DFT results

Task: estimate the optB88-vdW result for MnPbSb2O8 (Cmmm, orthorhombic) (on the lattice of MnSnSb2O8).
Answer: average DOS within approximately ±0.4 eV of the Fermi level 0.213 states/eV per atom, spin polarization near the Fermi level 48.49 % and largest local magnetic moment (spin contribution) 4.049 μ_B

Task: estimate the r2SCAN result for intermetallic Cr4Al11 (P-1, triclinic) (+1.2% uniaxial strain along [100]).
Answer: average DOS within approximately ±0.4 eV of the Fermi level 0.370 states/eV per atom, spin polarization near the Fermi level -48.27 % and largest local magnetic moment (spin contribution) 2.122 μ_B

Task: estimate the mBEEF result for Sn5Te7 (P-3m1).
Answer: average DOS within approximately ±0.4 eV of the Fermi level 0.506 states/eV per atom

Task: estimate the rev-vdW-DF2 result for the vanadium zirconium sulfide V4ZrS10 (P-3m1, trigonal) (-3% biaxial strain in the (0001) plane, other dimensions held).
Answer: average DOS within approximately ±0.4 eV of the Fermi level 0.586 states/eV per atom, spin polarization near the Fermi level 0.94 %, largest local magnetic moment (spin contribution) 0.249 μ_B, strain energy per atom 16.64 meV atom⁻¹ and average in-plane stress (σ_xx + σ_yy)/2 (tensile > 0) -5.008 GPa

Q: What does r2SCAN+rVV10 give for NbPt4Se8Te2 (P3m1, trigonal)?
A: The average DOS within approximately ±0.4 eV of the Fermi level is 0.310 states/eV per atom.

Q: What does MS-PBEl give for the lanthanum yttrium arsenide La5YAs6 (C2/m, monoclinic)?
A: The average DOS within approximately ±0.4 eV of the Fermi level is 0.111 states/eV per atom.

Task: estimate the r2SCAN+rVV10 result for Hf2Pt2Se5Te3 (Pm).
Answer: average DOS within approximately ±0.4 eV of the Fermi level 0.220 states/eV per atom

Task: estimate the r2SCAN result for intermetallic Hf4Ta4Ti7Mn (P-43m, cubic) (on the lattice of Hf4Ta4MnRu7).
Answer: average DOS within approximately ±0.4 eV of the Fermi level 1.363 states/eV per atom